Task: estimate the B2GP-PLYP-D3(BJ)//ωB97X-D3(BJ) result for gaseous ZrHF2⁻ (singlet, anion of: difluorohydridozirconium).
Answer: triplet energy relative to the singlet (without ZPE) 0.20 eV

Q: What does harmonic transition-state theory on rev-vdW-DF2 give for the reaction MoO2I2* → MoOI2* + O* on Mo(321) (remark: this method missed its lab check on barriers; a bond is so stretched that an adsorbate may be little more than its pieces; it probably has a faster way to split; further bonds break past the saddle)?
A: The common logarithm of the rate constant of the back reaction in s⁻¹ per site, at 300 °C and unit coverages is 4.6.

Q: What does LAK on r2SCAN geometries give for an O atom (neighbours Ga at 1.83 Å (which has 4 O), Ga at 1.94 Å (4 O), Zn at 2.05 Å (4 O); 2.64 Å from the defect) at an O vacancy (charge +1; the missing O was bonded to 2 Ga and 1 Zn; nearest metals Ga at 1.6 Å, Ga at 1.8 Å, Zn at 2.5 Å, Ga at 3.0 Å and Zn at 3.3 Å) in a-Ga-Zn-O (cation ratio Ga:Zn = 1:1) (remark: not checked against measurements; a learned potential made the glass; this form is never the stable one in HSE06)?
A: The one-third of the trace of the ¹⁷O hyperfine tensor is -96.0 MHz, the principal value of A(¹⁷O) with the smallest magnitude is -74.0 MHz, the ¹⁷O hyperfine principal value (intermediate in magnitude) is -74.0 MHz and the ¹⁷O hyperfine coupling A_zz (largest-magnitude principal value) is -139 MHz.

Task: estimate the r²SCAN result for a free-standing 3.06 nm thick (001) film of NiSi in Pnma (44 atomic layers, both faces Si-terminated and cut 0.59 Å above the next Ni layer, 300 K, current along [010]) (remark: not checked against measurements; a slightly lower magnetic state may exist).
Answer: ballistic conductance per width G/W at -0.2 eV relative to the Fermi level 18.8 G₀/nm, ballistic conductance per width G/W at -0.1 eV relative to the Fermi level 19.9 G₀/nm, ballistic conductance per width G/W at +0.1 eV relative to the Fermi level 20.3 G₀/nm and ballistic conductance per width G/W at +0.2 eV relative to the Fermi level 20.7 G₀/nm

Q: What does HSE06 on r2SCAN geometries give for an O atom (bonded to 2 In and 2 Zn; 3.80 Å from the defect) at interstitial H (charge -1; as a hydroxyl; nearest metals Zn at 2.3 Å, Zn at 2.5 Å, Zn at 2.6 Å, In at 2.7 Å and Zn at 3.0 Å) in amorphous In-Zn oxide (In:Zn = 1:3) (remark: such values missed their lab check; a learned potential made the glass; it may ionize in a larger cell; metals trap two of the electrons, and in HSE06 such forms are almost never as stable as charge +1)?
A: The electric quadrupole coupling constant C_Q of the O-17 nucleus is 3.39 MHz.

Q: What does LDA give for rutile TiO2 with 1 Al for Ti and 1 F for O in 16 formula units (lowest arrangement found, stress-free, space group Cm, the ideal rutile cell's axes a ≤ b) (remark: not checked against measurements; undoped rutile TiO2 comes out much too soft; includes local shifts around the defects)?
A: The mean Ti polar displacement ⟨u_a⟩ is 0.013 angstrom, the average Ti polar off-centering along b is 0.013 angstrom and the c component of the average Ti polar displacement is 0.015 angstrom.

Task: estimate the r2SCAN-D4//ωB97X-D3(BJ) result for the gas-phase dissociative ionization e⁻ + InCl(NMe2)2 → InCl(NMe2)⁺ (as loosely held pieces) + NMe2 + 2 e⁻ (remark: not checked against measurements).
Answer: 0 K thermochemical threshold energy 7.43 eV

Q: What does PBE0-D3(BJ)/SMD//B3LYP-D4 with no outer waters give for the aqueous conversion of [Cu(C2H2O2S)(H2O)2]⁻ (distorted T-shaped, singlet, ligand bound by 1 thiol S) to [Cu(C2H2O2S)(H2O)]⁻ (T-shaped, singlet, ligand bound by 1 carboxyl O and 1 thiol S) (balanced by liquid water; ligand, in any protonation state: thioglycolate) (remark: not checked against measurements)?
A: The standard Gibbs free energy change at 25 °C is -7.6 kJ mol⁻¹.

Task: estimate the RPBE//rev-vdW-DF2 result for adsorbed CH3CH2CH2 on Si–Ti-terminated C54-TiSi2(131) (lattice constants ordered a < b < c) (remark: the same calculation in rev-vdW-DF2 missed its lab check).
Answer: formation energy relative to CH4(g) and H2(g) 2.20 eV

Task: estimate the r²SCAN result for Sc on La's site in hexagonal La2O3 in P-3m1 (in its lowest form at each charge) (remark: one charge would lose its carrier to a band; not checked against measurements).
Answer: donor level (0/1+) above E_v -0.04 eV, pressure derivative of the (+1/0) level position above the valence-band maximum -11 meV/GPa and pressure coefficient of the depth of the (+1/0) charge transition level below the conduction band edge 12 meV/GPa

Q: What does transition-state theory on ωB97M-V//r2SCAN+rVV10 give for the reaction O-[C3H9Si]* + Ru(EtCp)2 → O-Ru(EtCp)* + [C3H9Si]EtCp (Ru(EtCp)2 = bis(ethylcyclopentadienyl)ruthenium) at a full inhibitor layer of (dimethylamino)trimethylsilane (bound by SiMe3(NMe2) + H* → SiC3H9* + C2H7N; 3.9 per nm²) on amorphous Ta2O5 with 4.7 OH/nm² (1.27 nm² supercell, gas pressure 10 Pa) (remark: not checked against measurements; from a constrained structure, not a true saddle; one patch of a glass that a learned potential made; the slab has a lower form; with estimated vibrations)?
A: The log10 of the fraction of impinging molecules that react at 250 °C is -62.3.

Task: estimate the RPBE//rev-vdW-DF2 result for the reaction P2* → 2 P* on Al-terminated θ-CuAl2(001) (remark: the surface itself rearranges).
Answer: activation energy from the adsorbed reactant 0.26 eV

Q: What does r2SCAN+rVV10 give for the polar Pca2₁ phase of HfO2 with 6.25 cat.% Dy and compensating vacancies on 1.56% of O sites (fully relaxed, single Hf30Dy2O63 SQS)?
A: The theoretical density is 10.358 g/cc and the ω_eff of the polar phonons is 304 cm^-1.

Q: What does rev-vdW-DF2//r2SCAN+rVV10 give for the reaction O-H* + O-GaMe2* → (O)2GaMe* + CH4 (later ligand exchange; following O-H* + GaMe3 → O-GaMe2* + CH4; the grafted Ga is bonded to one O and one OH of the surface) on hydroxyl-terminated α-Al2O3(0001), 15.3 bridging OH per nm² (1.37 nm² supercell) (remark: r2SCAN+rVV10 missed its lab check on barriers)?
A: The activation energy E_a is 1.25 eV and the ΔE‡_rev (adsorbed products) is 1.86 eV.

Task: estimate the rev-vdW-DF2 result for cyclo[CCCH2CH2CH(O)CHCH2CH2]* on Ir(211).
Answer: net Bader charge of the adsorbate -0.71 e, adsorption-induced work function change at a coverage of one adsorbate per 1.09 nm² -0.98 eV and highest unscaled harmonic adsorbate frequency ω_max 2989 cm^-1

Q: What does HSE give for a substitutional boron impurity at the yttrium site (BY) in YAG (Y3Al5O12) in Ia-3d, No. 230 (Δμ_i = 0 for all elements, relative to the elemental phases) (remark: a hybrid suits this metal reservoir poorly; not checked against measurements)?
A: The defect formation energy with E_F halfway between the VBM and CBM is 6.62 eV, the equilibrium charge state for a mid-gap Fermi level is 0.00 e, the formation energy at the VBM for charge state +3 is 5.22 eV, the formation energy at the VBM for charge state +1 is 5.57 eV, the formation energy at the VBM for charge state 0 is 6.62 eV and the formation energy at the VBM for charge state -2 is 18.57 eV.

Task: estimate the ωB97M-V//ωB97X-D3(BJ) result for the gas-phase dissociation SiF3(OCH2CF3) → SiF2(OCH2CF3) + F (remark: not checked against measurements).
Answer: energy required to break the bond at T = 0 K 7.02 eV

Task: estimate the scalar-relativistic Hartree-Fock result for an isolated neutral La–W atom pair (state: lowest found, energy reference: free atoms) (remark: not checked against measurements; lacks spin-orbit coupling, which matters here).
Answer: pair potential V(r) at r = 1.8 Å 9.469 eV, pair potential V(r) at r = 2 Å 3.886 eV and pair potential V(r) at r = 2.2 Å 1.825 eV

Q: What does harmonic transition-state theory on optB88-vdW//rev-vdW-DF2 give for the elementary step NH2* + O* → NH* + OH* on Rh(111) (remark: the same calculation in rev-vdW-DF2 missed its lab check on barriers)?
A: The base-10 logarithm of the per-site forward rate constant in s⁻¹ at 200 °C and unit coverages is 1.2, the base-10 logarithm of the per-site forward rate constant in s⁻¹ at 300 °C and unit coverages is 3.3, the base-10 logarithm of the per-site forward rate constant in s⁻¹ at 400 °C and unit coverages is 4.7 and the common logarithm of the rate constant of the back reaction in s⁻¹ per site, at 300 °C and unit coverages is 3.0.

Q: What does scalar-relativistic r2SCAN give for an isolated neutral La–Ta atom pair (lowest electronic state found, interaction energy divided by the bare nuclear Coulomb repulsion) (remark: not checked against measurements)?
A: The screening function at r = 0.9 Å is 0.00723 and the screening function at r = 1 Å is 0.00504.

Q: What does r2SCAN+rVV10//rev-vdW-DF2 give for the reaction Ta(N(CH3)2)(NH)* → Ta(HN(CH3)2)N* on N-terminated ε-TaN(10-11) (remark: the same calculation in rev-vdW-DF2 missed its lab check)?
A: The activation energy from the adsorbed reactant is 1.77 eV.

Q: What does LDA give for wurtzite-type AlN with boron on 8.33% of the cation sites, filling adjoining basal planes sequentially (stress-free conditions, Al44B4N48 computational cell, concerted polarization reversal of the whole cell via the layered hexagonal geometry) (remark: the same calculation in r2SCAN+rVV10 missed its lab check; real films switch at far lower fields)?
A: The forward-switching intrinsic E_c, from the steepest gradient of the energy–polarization path is 31.8 MV/cm and the backward intrinsic coercive field (maximum-slope estimate from the switching path) is 31.8 MV/cm.

Task: estimate the rev-vdW-DF2 result for AlH(CH3O)* → AlH* + CH3O* on Al-terminated Al3Ta(110) (remark: this method missed its lab check; the saddle has no imaginary mode on a rigid slab; the top lies below the separated reactants or products).
Answer: activation energy from the adsorbed reactant 0.59 eV

Task: estimate the GGA-PBEsol result for Cu-for-Sc substitution at the Σ3 (112)[1-10] STGB of L1_2 Al3Sc (1 solute atom per 1.64 nm²) (remark: not checked against measurements; the cut leaves faces that lie above the crystal's plain ones).
Answer: Δ(2γ_int) per solute atom in the Rice-Wang model, solute at its most stable site on either fracture surface (negative = embrittling) -0.93 eV

Q: What does r²SCAN give for a Ga atom (neighbours O at 1.86, 1.90, 1.92, 2.03 and 2.05 Å; nearest metal Zn at 2.70 Å; 3.94 Å from the defect) at interstitial H (charge +1; as a hydroxyl; nearest metals Zn at 2.5 Å, In at 2.7 Å, In at 2.7 Å, In at 2.7 Å and Zn at 2.9 Å) in amorphous In-Ga-Zn-O (In:Ga:Zn = 2:1:3) (remark: such values missed their lab check; a learned potential made the glass; includes a lasting rearrangement of the glass)?
A: The C_Q(⁷¹Ga) is -26.1 MHz and the quadrupole asymmetry parameter η is 0.45.

Task: estimate the transition-state theory on rev-vdW-DF2//r2SCAN+rVV10 result for the reaction Hf(NMe2)4 → Hf(NMe2)3* + NMe2* (Hf(NMe2)4 = tetrakis(dimethylamido)hafnium) at a full inhibitor layer of methanethiol (bound by MeSH → CH3S* + ½ H2; 6.3 per nm²) on clean Ru(0001) surface (1.57 nm² supercell, gas pressure 10 Pa) (remark: not checked against measurements; an unconfirmed saddle; the inhibitors move aside, over an unknown barrier; with estimated vibrations).
Answer: base-10 logarithm of the unimolecular rate constant from the adsorbed state in s⁻¹ at 250 °C -14.0

Q: What does r²SCAN give for an In atom (neighbours O at 2.13, 2.16, 2.17, 2.17 and 2.26 Å; nearest metal Zn at 2.91 Å; 2.03 Å from the defect) at an O vacancy (charge +1; the missing O was bonded to 1 In and 2 Ga; nearest metals Ga at 1.8 Å, In at 2.0 Å, Ga at 2.2 Å, Zn at 3.4 Å and In at 3.6 Å) in amorphous In-Ga-Zn-O (In:Ga:Zn = 2:1:1) (remark: not checked against measurements; a learned potential made the glass; this method's Ga and In couplings were 30 to 70% too small in two measured radicals; the isotropic part lacks core polarization; this form is never the stable one in HSE06)?
A: The ¹¹⁵In Fermi contact hyperfine coupling is 782 MHz, the smallest-magnitude principal value of the ¹¹⁵In hyperfine tensor is 744 MHz, the intermediate-magnitude principal value of the ¹¹⁵In hyperfine tensor is 751 MHz and the largest-magnitude eigenvalue of the In-115 hyperfine matrix is 851 MHz.

Task: estimate the HISS result for H_i near the a-HfO2/a-In3GaZn2O8 interface (3.0 Å from interface 1 in a-In3GaZn2O8, bonded to 1 O for q = +1 and to 1 Hf + 1 Zn for q = -1, E_F at the VBM of a-In3GaZn2O8, relative to H2 molecules) (remark: one site in one model; its depth differs with its charge; not checked against measurements).
Answer: E_f (q = -1) 4.02 eV

Q: What does LAK + Landauer transport give for the Σ11 (7 7 10)/(1 1 14)[1-10] asymmetric tilt grain boundary in bcc Ta (remark: the same calculation in r2SCAN missed its lab check; a lower structure may exist; may depend on the cell's size)?
A: The specific resistance (resistance × area) is 0.887 fΩ m², the mean reflection coefficient for electrons arriving from the (7 7 10) grain is 58.9 %, the mean reflection coefficient for electrons arriving from the (1 1 14) grain is 60.2 % and the Landauer conductance per unit area is 0.6715 ×10¹⁵ S/m².

Q: What does RPBE//rev-vdW-DF2 give for SiF3N(CH3)2(a) → SiF2N(CH3)2(a) + F(a) on CoSi(100)-Co/Si (remark: not checked against measurements)?
A: The reaction energy with each species adsorbed separately is -0.66 eV.

Q: What does dielectric-dependent r2SCAN hybrid on r2SCAN geometries give for O interstitial at the perfect 60° dislocation in Si in Fd-3m, No. 227 (Burgers vector 1/2⟨110⟩, line along ⟨110⟩, glide plane (111), core structure: glide set, with a 5/7 ring and its core atoms paired along the line, one defect per 15.4 Å of line) (remark: the same calculation in r2SCAN missed its lab check)?
A: The dislocation binding energy of the defect with charge 0, positive if attractive is 1.47 eV.

Q: What does transition-state theory on rev-vdW-DF2//r2SCAN+rVV10 give for the reaction aniline → C6H6N* + H* (by C-H scission) on bare Pt(111) (1.07 nm² cell, gas at 10 Pa) (remark: this method missed its lab check on sticking probabilities; its electronic state is in doubt; with estimated vibrations)?
A: The base-10 logarithm of the unimolecular rate constant from the adsorbed state in s⁻¹ at 250 °C is -0.1.